First-principles data

Q: What does DFT-r2SCAN give for Cs2PtI6 (space group Fm-3m) (remark: doubtful)?
A: The hole effective mass (harmonic mean over directions) is 0.917 m_e.

Task: estimate the HSE06+BSE result for NbO4Rb3 (space group I-42m, no. 121).
Answer: binding energy Eb of the lowest-energy direct exciton 1.095 eV and index of refraction at 589 nm (excitons included) 1.690

Measurements on SiZr3 (Ti3P type, P42/n) find a band gap of 0 eV (a metal, no gap).
Task: estimate the DFT-PBEsol result for SiZr3 (space group Pm-3m, no. 221).
Answer: computed band-gap energy 0.0 eV

Q: What does DFT-r2SCAN give for Ba3CaO10Ti4 (space group I4/mmm, no. 139) (with the lattice vectors of Ba3EuTi4O10) (remark: doubtful: the cells may be in different spin or electronic states, so their differences needn't come from the stated change)?
A: The electronic DOS in a window of about ±0.4 eV centered on the Fermi energy is 0.358 states/eV per atom, the Hill shear modulus is 64.75 GPa, the E_Hill is 166.4 GPa, the C11 is 298.8 GPa, the C12 is 93.21 GPa and the C13 is 70.22 GPa.

Q: What does HISS give for Mo4Nb5 (space group P-3m1, no. 164)?
A: The electronic DOS in a window of about ±0.2 eV centered on the Fermi energy is 0.579 states/eV per atom.

Task: estimate the DFT-r2SCAN result for Ag2HgPbS2Te2 (space group C2, no. 5).
Answer: atomic volume 30 A^3/atom

Task: estimate the SCAN result for CdGeO6Te (space group P312, no. 149).
Answer: formation energy per atom -1.5 eV atom⁻¹

Task: estimate the DD-RSH-CAM result for C4H4Br2 (space group P-1, no. 2).
Answer: computed band-gap energy 5.3 eV